First-principles data

MACE-MPA-0 (machine-learned potential) predicts that ZnCd3S3Se in Amm2 has a modulus of rigidity (Hill average) of 16.76 GPa, a Young's modulus E in the Hill approximation of 45.36 GPa, an ω_max(Γ) of the simulation cell of 281.0 cm-1, a Zn4S3Se–Cd4S3Se mixing energy (Amm2 endmembers as reference) of 4.403 meV/atom, a Poisson's ratio from the Hill-averaged bulk and shear moduli of 0.353 and a vL (polycrystal) of 3.968 km s⁻¹.

DFT-PBEsol predicts that the (110) surface of zinc-blende CdS in F-43m (12.4 Å film) has an average nearest-neighbor distance of 2.484 angstrom, a film thickness t from the outermost nuclear positions of 10.65 angstrom and a shortest interatomic distance of 2.452 angstrom.

DFT-PBEsol predicts that a neutral Ni vacancy defect in HfCoNiSi2 in C2/m, #12 (30-atom cell, from the pure elements) has a defect formation energy of 1.3 eV.

rSCAN gives a freestanding sheet of boron phosphide in P63/mmc, #194 (3 layers) an electron affinity χ of 5.1 eV.

As measured, bulk HfO2 (amorphous) has a band gap of 5.7 eV (electron energy loss spectroscopy). hybrid DFT (HSE06) gives the rutile hafnia (1 1 0) surface in P42/mnm, #136 (10.4 Å film) a theoretical energy band gap of 4.4 eV.

PBE+D3 predicts that ordered SnS0.75Se0.5Te0.75 in Pm, #6 has an electronic density of states near the Fermi level (within about 0.4 eV) of 0.284 states/eV per atom.

PET-OMat-S (machine-learned potential) predicts that BaSrSbVO6 in F-43m, #216 has a V/N of 13 A^3/atom.

PET-MAD-S 1.6+D3(BJ) (machine-learned potential) gives Al substituting for Ga in zinc-blende GaAs in F-43m (1 in 16) a substitution energy of -0.3 eV.

DFT-PBEsol gives the (010) surface of In2AlP2As in Cm (4.1 Å film) a surface formation energy of 0.6 J/m^2.

PET-OMat-S (machine-learned potential) gives a P-for-Si substitution (site 2 of 9) in ordered Ge0.25Si0.75 in Pm, #6 (1 in 18) a substitution energy of 0.2 eV.

DFT-PBE predicts that the thallium bismuth sulfide (11-20) surface in R-3m, #166 (6.1 Å film) (remark: doubtful: it includes the strain energy of another functional's geometry) has a surface formation energy of 0.5 J/m^2.

DFT-PBEsol predicts that a S-for-As substitution (site 5 of 6) in Ga2AlAs3 in Cm, #8 (16.7% S) has a theoretical occupied-unoccupied gap of 0.000 eV.